{"formula": "ZrGa2", "sg": "Cmmm, orthorhombic", "xc": "DFT (r2SCAN)", "occupation n_4d per Zr atom": 3.2, "occupied Zr 4d band center relative to the Fermi level [eV]": -2.19, "occupation n_4s per Ga atom": 1.1, "occupied Ga 4s band center relative to the Fermi level [eV]": -6.50, "occupation n_4p per Ga atom": 2.1, "occupied Ga 4p band center relative to the Fermi level [eV]": -3.30}
{"formula": "C5H8LiNO4", "sg": "P212121", "xc": "r²SCAN+rVV10", "occupation n_2p per C atom": 2.5, "centre of gravity of the occupied C 2p states with respect to the top of the valence band [eV]": -4.89, "occupation n_2p per O atom": 4.8, "centre of gravity of the occupied O 2p states with respect to the top of the valence band [eV]": -3.05, "occupation n_2p per N atom": 3.7, "centre of gravity of the occupied N 2p states with respect to the top of the valence band [eV]": -4.98}
{"formula": "NaAg2BiO4", "sg": "P4/nmm, tetragonal", "xc": "DFT (r2SCAN)", "occupation n_4d per Ag atom": 9.4, "occupied Ag 4d band center relative to the Fermi level [eV]": -3.87, "occupation n_6s per Bi atom": 1.6, "occupied Bi 6s band center relative to the Fermi level [eV]": -9.05, "occupation n_6p per Bi atom": 1.6, "occupied Bi 6p band center relative to the Fermi level [eV]": -3.72}
{"formula": "laurionite-type Sr(OH)I", "xc": "DFT (r2SCAN)", "occupation n_2p per O atom": 5.2, "centre of gravity of the occupied O 2p states with respect to the top of the valence band [eV]": -2.41, "occupation n_1s per H atom": 0.3, "centre of gravity of the occupied H 1s states with respect to the top of the valence band [eV]": -5.16, "occupation n_5p per I atom": 5.7, "centre of gravity of the occupied I 5p states with respect to the top of the valence band [eV]": -1.05}
{"formula": "Ti3Ni2Si4", "sg": "C2/m, monoclinic", "xc": "DFT (r2SCAN)", "occupation n_3d per Ti atom": 3.0, "occupied Ti 3d band center relative to the Fermi level [eV]": -2.14, "occupation n_3d per Ni atom": 8.9, "occupied Ni 3d band center relative to the Fermi level [eV]": -2.78, "occupation n_3p per Si atom": 3.1, "occupied Si 3p band center relative to the Fermi level [eV]": -4.26}
{"formula": "Pd12Pt6Sn", "sg": "R-3, rhombohedral", "xc": "DFT (r2SCAN)", "occupation n_5p per Sn atom": 2.5, "occupied Sn 5p band center relative to the Fermi level [eV]": -4.28}
{"formula": "Rb2CdCl2F2", "sg": "I4/mmm, tetragonal", "xc": "r²SCAN+rVV10", "occupation n_4p per Rb atom": 6.0, "centre of gravity of the occupied Rb 4p states with respect to the top of the valence band [eV]": -8.00, "occupation n_4d per Cd atom": 10, "centre of gravity of the occupied Cd 4d states with respect to the top of the valence band [eV]": -5.76, "occupation n_3p per Cl atom": 5.7, "centre of gravity of the occupied Cl 3p states with respect to the top of the valence band [eV]": -0.66}
{"formula": "K3Y(AsO4)2", "sg": "P-3m1, trigonal", "xc": "DFT (r2SCAN)", "occupation n_4p per As atom": 1.2, "centre of gravity of the occupied As 4p states with respect to the top of the valence band [eV]": -4.31, "occupation n_2p per O atom": 5.0, "centre of gravity of the occupied O 2p states with respect to the top of the valence band [eV]": -1.95}
{"formula": "C10H8F5O4Re", "sg": "P-1, triclinic", "xc": "r²SCAN+rVV10", "occupation n_2p per O atom": 4.6, "centre of gravity of the occupied O 2p states with respect to the top of the valence band [eV]": -3.54, "occupation n_2p per F atom": 5.2, "centre of gravity of the occupied F 2p states with respect to the top of the valence band [eV]": -5.88}
{"formula": "BAsO3", "sg": "P-1", "xc": "r²SCAN+rVV10", "occupation n_2p per B atom": 1.0, "centre of gravity of the occupied B 2p states with respect to the top of the valence band [eV]": -5.32, "occupation n_4s per As atom": 1.4, "centre of gravity of the occupied As 4s states with respect to the top of the valence band [eV]": -7.21, "occupation n_4p per As atom": 1.7, "centre of gravity of the occupied As 4p states with respect to the top of the valence band [eV]": -4.12}
{"formula": "Y3Zn3In2", "sg": "Cmcm", "xc": "DFT (r2SCAN)", "occupation n_5p per In atom": 2.9, "occupied In 5p band center relative to the Fermi level [eV]": -2.29}
{"formula": "LaPdGeSi2", "sg": "I4mm", "xc": "DFT (r2SCAN)", "occupation n_5d per La atom": 2.1, "occupied La 5d band center relative to the Fermi level [eV]": -3.40, "occupation n_4f per La atom": 0.2, "occupied La 4f band center relative to the Fermi level [eV]": -1.79, "occupation n_4d per Pd atom": 9.2, "occupied Pd 4d band center relative to the Fermi level [eV]": -4.57}
{"formula": "LaY2Bi3", "sg": "P-3m1", "xc": "r²SCAN+rVV10", "occupation n_6p per Bi atom": 3.8, "occupied Bi 6p band center relative to the Fermi level [eV]": -2.10}
{"formula": "Sc2Ru3Sn5", "sg": "I-43m, cubic", "xc": "DFT (r2SCAN)", "occupation n_5p per Sn atom": 2.6, "occupied Sn 5p band center relative to the Fermi level [eV]": -2.88}
{"formula": "Fe4OF7", "sg": "Cm, monoclinic", "xc": "r²SCAN+U", "occupation n_3d per Fe atom": 6.0, "centre of gravity of the occupied Fe 3d states with respect to the top of the valence band [eV]": -4.18, "occupation n_2p per O atom": 5.2, "centre of gravity of the occupied O 2p states with respect to the top of the valence band [eV]": -3.47, "occupation n_2p per F atom": 5.7, "centre of gravity of the occupied F 2p states with respect to the top of the valence band [eV]": -5.67}
{"formula": "RbNa8Ga3P6", "sg": "Pnma, orthorhombic", "xc": "DFT (r2SCAN)", "occupation n_4p per Rb atom": 6.0, "centre of gravity of the occupied Rb 4p states with respect to the top of the valence band [eV]": -11.47, "occupation n_4s per Ga atom": 1.1, "centre of gravity of the occupied Ga 4s states with respect to the top of the valence band [eV]": -7.32, "occupation n_4p per Ga atom": 2.1, "occupation n_3p per P atom": 4.3}
{"formula": "CsZnScSe3", "sg": "Cmcm, orthorhombic", "xc": "r²SCAN+rVV10", "occupation n_5p per Cs atom": 6.0, "centre of gravity of the occupied Cs 5p states with respect to the top of the valence band [eV]": -8.21, "occupation n_3d per Zn atom": 10, "centre of gravity of the occupied Zn 3d states with respect to the top of the valence band [eV]": -6.60, "occupation n_3d per Sc atom": 1.6, "occupation n_4p per Se atom": 5.0}
{"formula": "La4Ge2N", "sg": "Cmce, orthorhombic", "xc": "DFT (r2SCAN)", "occupation n_5d per La atom": 1.8, "occupied La 5d band center relative to the Fermi level [eV]": -2.19, "occupation n_4f per La atom": 0.2, "occupied La 4f band center relative to the Fermi level [eV]": -1.88, "occupation n_4s per Ge atom": 1.4, "occupied Ge 4s band center relative to the Fermi level [eV]": -7.92}
{"formula": "Gd2YIrAu2In3", "sg": "Amm2, orthorhombic", "xc": "DFT (r2SCAN)", "occupation n_5d per Gd atom": 2.1, "occupied Gd 5d band center relative to the Fermi level [eV]": -2.46, "occupation n_4f per Gd atom": 7.1, "occupied Gd 4f band center relative to the Fermi level [eV]": -5.48, "occupation n_4d per Y atom": 2.0, "occupied Y 4d band center relative to the Fermi level [eV]": -2.39}
{"formula": "Ba16Pt3Au5", "sg": "Cm, monoclinic", "xc": "DFT (r2SCAN)", "occupation n_5p per Ba atom": 6.0, "occupied Ba 5p band center relative to the Fermi level [eV]": -14.49, "occupation n_5d per Pt atom": 9.5, "occupied Pt 5d band center relative to the Fermi level [eV]": -3.06, "occupation n_5d per Au atom": 9.8, "occupied Au 5d band center relative to the Fermi level [eV]": -4.89}
{"formula": "K2MgV2O7", "sg": "P4_2/mnm, tetragonal", "xc": "DFT (r2SCAN)", "occupation n_3p per K atom": 6.0, "centre of gravity of the occupied K 3p states with respect to the top of the valence band [eV]": -10.73, "occupation n_3d per V atom": 3.0, "centre of gravity of the occupied V 3d states with respect to the top of the valence band [eV]": -2.63, "occupation n_2p per O atom": 4.9, "centre of gravity of the occupied O 2p states with respect to the top of the valence band [eV]": -1.57}
{"formula": "AlMo4S8", "sg": "R3m, rhombohedral", "xc": "DFT (r2SCAN)", "occupation n_3p per Al atom": 1.6, "occupation n_4d per Mo atom": 5.1, "centre of gravity of the occupied Mo 4d states with respect to the top of the valence band [eV]": -2.89, "occupation n_3p per S atom": 4.4, "centre of gravity of the occupied S 3p states with respect to the top of the valence band [eV]": -3.73}
{"formula": "NiInZrSe3", "sg": "P21/m", "xc": "DFT (r2SCAN)", "occupation n_4p per Se atom": 4.6, "occupied Se 4p band center relative to the Fermi level [eV]": -3.55}
{"formula": "Ba3HfIr2O9", "sg": "P6_3/mmc, hexagonal", "xc": "DFT (r2SCAN)", "occupation n_2p per O atom": 5.0, "occupied O 2p band center relative to the Fermi level [eV]": -3.95}